First-principles data

tetragonal perovskite KNbO₃, applied [110]–[001] shear of +1.8% by PBEsol → strain-induced change in total energy 0.237 meV atom⁻¹, stress in shear 1.313 GPa
Ba₂IrPtO₆ (No. 225) by BLYP → volume per atom 14.7 A^3/atom